{"compound": "a stack of MoS2, WS2 and MoS2 (bottom to top) in AbA CaC AbA stacking", "system": "sites lettered from the bottom, anions in capitals, strained to a common lattice", "method": "rev-vdW-DF2 with spin-orbit coupling", "remark": "not checked against measurements", "share of the CBM partial charge density in layer 2 from the bottom [%]": 43, "share of the CBM partial charge density in layer 3 from the bottom [%]": 29}
{"compound": "stack of MoSe2, MoSe2 and WSe2 (bottom to top) in AbA CaC BcB stacking", "system": "sites lettered from the bottom, anions in capitals, strained to a common lattice", "method": "HSE06 on r2SCAN+rVV10 geometries", "remark": "not checked against measurements", "share of the CBM partial charge density in layer 2 from the bottom [%]": 100, "share of the CBM partial charge density in layer 3 from the bottom [%]": 0.00}
{"compound": "AbA-BaB-AbA polytype of 3-layer WS2", "system": "sites lettered from the bottom, anions in capitals", "method": "HSE06 on r2SCAN+rVV10 geometries", "remark": "not checked against measurements", "share of the CBM partial charge density in layer 2 from the bottom [%]": 100, "share of the CBM partial charge density in layer 3 from the bottom [%]": 0.00}
{"compound": "stack of α-In2Se3 (fourfold side down), α-In2Se3 (fourfold side down) and α-In2Se3 (fourfold side up) (bottom to top) in AbBcA CaAbC BaCcB stacking", "system": "sites lettered from the bottom, anions in capitals", "method": "rev-vdW-DF2 with spin-orbit coupling", "remark": "not checked against measurements; rough, as the gap is nearly or fully closed", "share of the CBM partial charge density in layer 2 from the bottom [%]": 58, "share of the CBM partial charge density in layer 3 from the bottom [%]": 36}
{"compound": "3-layer stack of H-MoTe2 in AbA BcB CbC stacking", "system": "sites lettered from the bottom, anions in capitals", "method": "rev-vdW-DF2 with spin-orbit coupling", "remark": "not checked against measurements", "share of the CBM partial charge density in layer 2 from the bottom [%]": 44, "share of the CBM partial charge density in layer 3 from the bottom [%]": 25}
{"compound": "3-layer stack of MoSi2N4 in AbBcBbA BaAcAaB AbBcBbA stacking", "system": "sites lettered from the bottom, anions in capitals", "method": "r2SCAN+rVV10", "remark": "not checked against measurements", "share of the CBM partial charge density in layer 2 from the bottom [%]": 33, "share of the CBM partial charge density in layer 3 from the bottom [%]": 33}
{"compound": "stack of α-In2Se3-type Ga2Se3 (fourfold side down), α-In2Se3-type Ga2Se3 (fourfold side up) and α-In2Se3-type Ga2Se3 (fourfold side down) (bottom to top) in AbBcA BaCcB CaAbC stacking", "system": "sites lettered from the bottom, anions in capitals", "method": "rev-vdW-DF2 with spin-orbit coupling", "remark": "not checked against measurements", "share of the CBM partial charge density in layer 2 from the bottom [%]": 43, "share of the CBM partial charge density in layer 3 from the bottom [%]": 36}
{"compound": "a stack of α-In2Se3-type In2S3 (fourfold side up), α-In2Se3-type In2S3 (fourfold side up) and α-In2Se3-type In2S3 (fourfold side down) (bottom to top) in AcBbA BaCcB CaAbC stacking", "system": "sites lettered from the bottom, anions in capitals", "method": "HSE06 on r2SCAN+rVV10 geometries", "remark": "not checked against measurements; rough, as the gap is nearly or fully closed", "share of the CBM partial charge density in layer 2 from the bottom [%]": 45, "share of the CBM partial charge density in layer 3 from the bottom [%]": 54}
{"compound": "a 3-layer stack of GaS in AbbA BccB CaaC stacking", "system": "sites lettered from the bottom, anions in capitals", "method": "rev-vdW-DF2 with spin-orbit coupling", "remark": "not checked against measurements", "share of the CBM partial charge density in layer 2 from the bottom [%]": 41, "share of the CBM partial charge density in layer 3 from the bottom [%]": 28}
{"compound": "3-layer stack of InSe in AbbA BccB AbbA stacking", "system": "sites lettered from the bottom, anions in capitals", "method": "rev-vdW-DF2 with spin-orbit coupling", "remark": "not checked against measurements", "share of the CBM partial charge density in layer 2 from the bottom [%]": 37, "share of the CBM partial charge density in layer 3 from the bottom [%]": 32}